DFT results

[transition-state theory on rev-vdW-DF2//r²SCAN+rVV10] pristine TiN(100), reaction [C6H6N]* + Ru(dmbd)(CO)3 → [C6H6N]Ru(dmbd)(CO)2* + CO (Ru(dmbd)(CO)3 = tricarbonyl(2,3-dimethylbutadiene)ruthenium) at a full inhibitor layer of aniline (bound by aniline → C6H6N* + ½ H2; 4.5 per nm²), 1.78 nm² surface unit cell, gas-phase pressure of 10 Pa (remark: not checked against measurements; from a constrained structure, not a true saddle; its electronic state is in doubt; the final products' energy is unknown; with estimated vibrations): log10 of the site-normalized net reaction rate in s⁻¹ at 150 °C, with competing channels neglected = -59.7, log10 of the site-normalized net reaction rate in s⁻¹ at 250 °C, with competing channels neglected = -49.0, log10 of the site-normalized net reaction rate in s⁻¹ at 350 °C, with competing channels neglected = -41.6
[transition-state theory on r²SCAN+rVV10] amorphous Al2O3 film surface with an areal OH density of 7.2/nm², reaction O-H* + MoOCl4 → O-MoOCl3* + HCl at a full inhibitor layer of acetylacetone (enol) (bound by Hacac + OH* → C5H7O2* + H2O; 3.6 per nm²), 1.11 nm² surface unit cell, gas-phase pressure of 10 Pa (remark: not checked against measurements; a product has no bond to the surface, and might desorb; from a constrained structure, not a true saddle; one patch of a glass that a learned potential made; the adsorbed precursor is ionized, so this holds only at about one per cell; the slab has a lower form; with estimated vibrations): log10 of the site-normalized net reaction rate in s⁻¹ at 250 °C, with competing channels neglected = -12.0, log10 of the site-normalized net reaction rate in s⁻¹ at 400 °C, with competing channels neglected = -9.5, log10 of the site-normalized net reaction rate in s⁻¹ at 550 °C, with competing channels neglected = -7.8
[transition-state theory on HSE06-D3(BJ)//r²SCAN+rVV10] amorphous Si3N4 film surface with NH2 and NH site densities of 4.3 and 4.3 nm⁻², respectively, reaction [C2H3O2]* + HfCpCl3 → Cl* + [C2H3O2]Hf(C5H5)Cl2 (HfCpCl3 = trichloro(cyclopentadienyl)hafnium) at a full inhibitor layer of acetic acid (bound by AcOH + NH2* → C2H3O2* + NH3; 4.3 per nm²), less one molecule per cell,, 1.16 nm² surface unit cell, gas-phase pressure of 10 Pa (remark: not checked against measurements; its edge-sharing tetrahedra may be unusually reactive; one patch of a glass that a learned potential made; the slab has a lower form; with estimated vibrations): log10 of the site-normalized net reaction rate in s⁻¹ at 150 °C, with competing channels neglected = -12.7, log10 of the site-normalized net reaction rate in s⁻¹ at 250 °C, with competing channels neglected = -8.5, log10 of the site-normalized net reaction rate in s⁻¹ at 350 °C, with competing channels neglected = -7.5
[transition-state theory on r²SCAN+rVV10] SiOCH-like methylated a-SiO2 (2.8 Si-CH3/nm², 1.4 OH/nm²) after MoOCl4 has reacted with surface O-H to give surface O-MoOCl3 and release HCl, reaction MoOCl3* + H2 → MoHCl3(OH)*, 1.45 nm² surface unit cell, gas-phase pressure of 10 Pa (remark: not checked against measurements; one patch of a glass that a learned potential made; the product can fall back, so it assumes a further step that takes 1 s; the reference surface relaxed to a lower form; the slab may have a lower form; with estimated vibrations): log10 of the site-normalized net reaction rate in s⁻¹ at 150 °C, with competing channels neglected = -21.4, log10 of the site-normalized net reaction rate in s⁻¹ at 250 °C, with competing channels neglected = -19.1, log10 of the site-normalized net reaction rate in s⁻¹ at 350 °C, with competing channels neglected = -17.9, log10 of the site-normalized net reaction rate in s⁻¹ at 450 °C, with competing channels neglected = -17.0
[transition-state theory on rev-vdW-DF2//r²SCAN+rVV10] clean tungsten (110) surface, reaction Hf(NEtMe)4 → C12H31HfN4* + H* (by C-H scission; Hf(NEtMe)4 = tetrakis(ethylmethylamido)hafnium) at a full inhibitor layer of butylphosphonic acid (bound by BuPO3H2 → PC4H10O3* + ½ H2; 5.4 per nm²), 1.48 nm² surface unit cell, gas-phase pressure of 10 Pa (remark: not checked against measurements; from a constrained structure, not a true saddle; the final products' energy is unknown; with estimated vibrations): log10 of the site-normalized net reaction rate in s⁻¹ at 150 °C, with competing channels neglected = -95.6, log10 of the site-normalized net reaction rate in s⁻¹ at 250 °C, with competing channels neglected = -78.7, log10 of the site-normalized net reaction rate in s⁻¹ at 350 °C, with competing channels neglected = -67.2
[transition-state theory on optB88-vdW//r²SCAN+rVV10] clean ruthenium (0001) surface, reaction MoCl5 → MoCl4* + Cl* at a full inhibitor layer of pyridine (bound by pyridine → pyridine*; 2.5 per nm²), less one molecule per cell,, 1.57 nm² surface unit cell, gas-phase pressure of 10 Pa (remark: not checked against measurements; the product can fall back, so it assumes a further step that takes 1 s; with estimated vibrations): log10 of the site-normalized net reaction rate in s⁻¹ at 250 °C, with competing channels neglected = 2.7, log10 of the site-normalized net reaction rate in s⁻¹ at 400 °C, with competing channels neglected = 2.2, log10 of the site-normalized net reaction rate in s⁻¹ at 550 °C, with competing channels neglected = 1.9
[transition-state theory on r²SCAN+rVV10] bare C54-phase TiSi2(001), reaction MoO2Cl2 → MoO2Cl* + Cl*, 1.57 nm² surface unit cell, gas-phase pressure of 10 Pa (remark: this method missed its lab check on sticking probabilities; no saddle was found; other bonds change too; the product can fall back, so it assumes a further step that takes 1 s; the slab has a lower form): log10 of the site-normalized net reaction rate in s⁻¹ at 150 °C, with competing channels neglected = 0.5, log10 of the site-normalized net reaction rate in s⁻¹ at 250 °C, with competing channels neglected = 0.5, log10 of the site-normalized net reaction rate in s⁻¹ at 350 °C, with competing channels neglected = 0.6, log10 of the site-normalized net reaction rate in s⁻¹ at 450 °C, with competing channels neglected = 0.6
[transition-state theory on optB88-vdW//r²SCAN+rVV10] bare Mo(110), reaction MoO2Cl2 → MoO2Cl* + Cl* at a full inhibitor layer of 1,2,4-triazole (bound by triazole → C2H3N3*; 2.6 per nm²), less one molecule per cell,, 1.54 nm² cell, gas at 10 Pa (remark: not checked against measurements; an upper limit; with estimated vibrations): log10 of the site-normalized net reaction rate in s⁻¹ at 250 °C, with competing channels neglected = 4.2, log10 of the site-normalized net reaction rate in s⁻¹ at 400 °C, with competing channels neglected = 4.2, log10 of the site-normalized net reaction rate in s⁻¹ at 550 °C, with competing channels neglected = 4.1
[transition-state theory on r²SCAN+rVV10] clean copper (111) surface, reaction Mo(NMe2)4 → Mo(NMe2)3* + NMe2* (Mo(NMe2)4 = tetrakis(dimethylamido)molybdenum), 0.88 nm² surface unit cell, gas-phase pressure of 10 Pa (remark: this method missed its lab check on sticking probabilities; crowded by its periodic images; the product can fall back, so it assumes a further step that takes 1 s; the saddle may be that of another motion): log10 of the site-normalized net reaction rate in s⁻¹ at 150 °C, with competing channels neglected = 2.7, log10 of the site-normalized net reaction rate in s⁻¹ at 250 °C, with competing channels neglected = 1.9, log10 of the site-normalized net reaction rate in s⁻¹ at 350 °C, with competing channels neglected = -0.9, log10 of the site-normalized net reaction rate in s⁻¹ at 450 °C, with competing channels neglected = -2.9
[transition-state theory on rev-vdW-DF2//r²SCAN+rVV10] Cu2O(100) slab with 5.6 bridge-bonded OH per nm² (native Cu oxide model), reaction O-H* + CoCp2 → O-Co(C5H5)* + CpH (CoCp2 = bis(cyclopentadienyl)cobalt), 1.43 nm² surface unit cell, gas-phase pressure of 10 Pa (remark: this method missed its lab check on sticking probabilities; a spin crossing wasn't calculated; its electronic state is in doubt): log10 of the site-normalized net reaction rate in s⁻¹ at 150 °C, with competing channels neglected = -9.1, log10 of the site-normalized net reaction rate in s⁻¹ at 250 °C, with competing channels neglected = -7.6, log10 of the site-normalized net reaction rate in s⁻¹ at 350 °C, with competing channels neglected = -6.6, log10 of the site-normalized net reaction rate in s⁻¹ at 450 °C, with competing channels neglected = -5.8
[transition-state theory on HSE06-D3(BJ)//r²SCAN+rVV10] AlN(0001) with 0.75 ML NH2 and 0.25 ML NH3 on the surface Al atoms, after the reaction N-H* + MoOCl4 → N-MoOCl3* + HCl, reaction MoOCl3* + H2 → MoHCl3(OH)*, 1.00 nm² surface unit cell, gas-phase pressure of 10 Pa (remark: not checked against measurements; the polar slab has an unscreened field; the precursor's own reaction is doubtful; the product can fall back, so it assumes a further step that takes 1 s; the reference surface relaxed to a lower form; with estimated vibrations): log10 of the site-normalized net reaction rate in s⁻¹ at 150 °C, with competing channels neglected = -22.4, log10 of the site-normalized net reaction rate in s⁻¹ at 250 °C, with competing channels neglected = -17.6, log10 of the site-normalized net reaction rate in s⁻¹ at 350 °C, with competing channels neglected = -15.2, log10 of the site-normalized net reaction rate in s⁻¹ at 450 °C, with competing channels neglected = -14.6
[transition-state theory on optB88-vdW//r²SCAN+rVV10] hydroxylated monoclinic ZrO2(-111) with 4.5 bridging OH nm⁻², reaction O-H* + HfCl4 → O-HfCl3* + HCl at a full inhibitor layer of butanal (bound by butanal + H* → C4H9O*; 3.0 per nm²), 1.33 nm² surface unit cell, gas-phase pressure of 10 Pa (remark: not checked against measurements; a lower path may exist; from a constrained structure, not a true saddle; other bonds change too; the top may be a constrained point on the way into the layer; with estimated vibrations): log10 of the site-normalized net reaction rate in s⁻¹ at 150 °C, with competing channels neglected = -2.5, log10 of the site-normalized net reaction rate in s⁻¹ at 250 °C, with competing channels neglected = -0.1, log10 of the site-normalized net reaction rate in s⁻¹ at 350 °C, with competing channels neglected = -0.1
[transition-state theory on r²SCAN+rVV10] native cobalt oxide, modelled as wurtzite CoO(0001) with 5.7 bridging OH/nm², reaction [C2H3O2]* + MoO2Cl2 → Cl* + [C2H3O2]MoO2Cl* at a full inhibitor layer of acetic acid (bound by AcOH + OH* → C2H3O2* + H2O; 5.7 per nm²), 1.40 nm² surface unit cell, gas-phase pressure of 10 Pa (remark: not checked against measurements; from a constrained structure, not a true saddle; in the adsorbed product the ligand only bridges to the surface; its electronic state is in doubt; the product can fall back, so it assumes a further step that takes 1 s; with estimated vibrations): log10 of the site-normalized net reaction rate in s⁻¹ at 250 °C, with competing channels neglected = -4.5, log10 of the site-normalized net reaction rate in s⁻¹ at 400 °C, with competing channels neglected = -6.4, log10 of the site-normalized net reaction rate in s⁻¹ at 550 °C, with competing channels neglected = -7.6
[transition-state theory on HSE06-D3(BJ)//r²SCAN+rVV10] amorphous Ta2O5 film surface with an areal OH density of 4.7/nm², reaction O-H* + Hf(NMe2)4 → O-Hf(NMe2)3* + HNMe2 (Hf(NMe2)4 = tetrakis(dimethylamido)hafnium) at a full inhibitor layer of (dimethylamino)trimethylsilane (bound by SiMe3(NMe2) + H* → SiC3H9* + C2H7N; 3.9 per nm²), 1.27 nm² surface unit cell, gas-phase pressure of 10 Pa (remark: not checked against measurements; from a constrained structure, not a true saddle; one patch of a glass that a learned potential made; the final products' energy is unknown; the slab has a lower form; with estimated vibrations): log10 of the site-normalized net reaction rate in s⁻¹ at 150 °C, with competing channels neglected = -66.0, log10 of the site-normalized net reaction rate in s⁻¹ at 250 °C, with competing channels neglected = -54.7, log10 of the site-normalized net reaction rate in s⁻¹ at 350 °C, with competing channels neglected = -47.0
[transition-state theory on HSE06-D3(BJ)//r²SCAN+rVV10] amorphous HfO2 film surface with an areal OH density of 6.7/nm², reaction [C2H5O]* + Ru(EtCp)2 → EtCp* + [C2H5O]Ru(EtCp) (Ru(EtCp)2 = bis(ethylcyclopentadienyl)ruthenium) at a full inhibitor layer of ethanol (bound by EtOH + OH* → C2H5O* + H2O; 5.9 per nm²), 1.19 nm² surface unit cell, gas-phase pressure of 10 Pa (remark: not checked against measurements; an inhibitor lifts off the surface, over an unknown barrier; from a constrained structure, not a true saddle; one patch of a glass that a learned potential made; the final products' energy is unknown; with estimated vibrations): log10 of the site-normalized net reaction rate in s⁻¹ at 150 °C, with competing channels neglected = -54.1, log10 of the site-normalized net reaction rate in s⁻¹ at 250 °C, with competing channels neglected = -44.1, log10 of the site-normalized net reaction rate in s⁻¹ at 350 °C, with competing channels neglected = -37.3
[transition-state theory on r²SCAN+rVV10] clean cobalt (0001) surface, reaction Ru(tmm)(CO)3 → C7H5O3Ru* + H* (by C-H scission; Ru(tmm)(CO)3 = tricarbonyl(trimethylenemethane)ruthenium), 0.84 nm² surface unit cell, gas-phase pressure of 10 Pa (remark: this method missed its lab check on sticking probabilities; assumes that the H is carried off; the adsorbed molecule has a nearly broken bond; with estimated vibrations): log10 of the site-normalized net reaction rate in s⁻¹ at 150 °C, with competing channels neglected = 4.2, log10 of the site-normalized net reaction rate in s⁻¹ at 250 °C, with competing channels neglected = 4.2, log10 of the site-normalized net reaction rate in s⁻¹ at 350 °C, with competing channels neglected = 4.1, log10 of the site-normalized net reaction rate in s⁻¹ at 450 °C, with competing channels neglected = 4.1